With WC, we obtain for Li4SO (space group P4/mmm) (remark: doubtful: it includes the strain energy of another functional's geometry) an energy of mixing ΔE_mix (reference states: Li2S and Li2O, both in space group Fm-3m) of 124.3 meV/atom.